formula & case & functional & remark & Cu 2p3/2 core-level binding energy (CLBE, Fermi-level reference, aligned to one measured peak) [eV] & Cu 2p3/2 chemical shift referenced to the substrate's own Cu 2p3/2 line [eV] \\
\hline
bare (100)-oriented copper surface & surface Cu atom (bonded to H and 8 Cu, and to Si of the adsorbate; 0.1 Å above the adsorbate-free surface's top heavy atom) beside reacted SiHCl3 (split into Cl2HSi (on Cu) and Cl (on Cu)), at a coverage of 0.99/nm² & PBEsol ΔSCF on r2SCAN+rVV10 geometries & its lab check passed, but had no case like this; other products may be lower & 933.06 & 0.24 \\